Compound	Space group	Case	Method	Remark	Result
ordered W0.5Mo0.5C (10-10) surface	P-3m1	slab thickness = 7.6 Å	PBE	-	near-Fermi-level density of states (DOS, window half-width ≈ 0.2 eV) 0.400 states/eV per atom
ZrTiGe2	Amm2	-	LDA	-	near-Fermi-level density of states (DOS, window half-width ≈ 0.2 eV) 0.415 states/eV per atom; mean carrier speed at the Fermi energy 3.802 10⁵ m/s
CsAgF3	I4/mcm	-	PBEsol	-	near-Fermi-level density of states (DOS, window half-width ≈ 0.2 eV) 0.219 states/eV per atom
HfTaC2	R-3m	(10-10) surface, 5.5 Å film	PBE	-	near-Fermi-level density of states (DOS, window half-width ≈ 0.2 eV) 0.554 states/eV per atom
AuTl2 (101) surface	I4/mcm	slab thickness = 6.7 Å	r2SCAN	-	near-Fermi-level density of states (DOS, window half-width ≈ 0.2 eV) 0.449 states/eV per atom
LaPd2Sb2 (100) surface	P4/nmm	slab thickness = 4.6 Å	AM05	-	near-Fermi-level density of states (DOS, window half-width ≈ 0.2 eV) 0.590 states/eV per atom
HfNbCN (11-20) surface	R3m	slab thickness = 9.6 Å	r2SCAN	doubtful	near-Fermi-level density of states (DOS, window half-width ≈ 0.2 eV) 0.266 states/eV per atom
Hf3ZrSe7Te	Cm	sheet, 1 layer	PBE+D3(BJ)	doubtful	near-Fermi-level density of states (DOS, window half-width ≈ 0.2 eV) 0.097 states/eV per atom
rock-salt VC (001) surface	Fm-3m	slab thickness = 22.6 Å	r2SCAN	-	near-Fermi-level density of states (DOS, window half-width ≈ 0.2 eV) 0.547 states/eV per atom
TaNi2	I4/mmm	(110) surface, 4.5 Å film	PBEsol	-	near-Fermi-level density of states (DOS, window half-width ≈ 0.2 eV) 0.658 states/eV per atom
PrCoMnSi2	I-4m2	-	PBEsol	-	near-Fermi-level density of states (DOS, window half-width ≈ 0.2 eV) 1.986 states/eV per atom; spin polarization ratio near the Fermi energy -28.26 %; largest local magnetic moment (spin contribution) 0.577 μ_B
VTaC2 (110) surface	P4/mmm	slab thickness = 10.8 Å	PBEsol	-	near-Fermi-level density of states (DOS, window half-width ≈ 0.2 eV) 0.529 states/eV per atom